Calculated properties

HCOOH adsorbed on Mo(110) by r2SCAN+rVV10//rev-vdW-DF2 (remark: the same calculation in rev-vdW-DF2 missed its lab check on binding energies) => harmonic ΔG_ads at 200 °C, 10 Pa -0.61 eV, harmonic ΔG_ads at 300 °C, 10 Pa -0.34 eV, harmonic ΔG_ads at 400 °C, 10 Pa -0.07 eV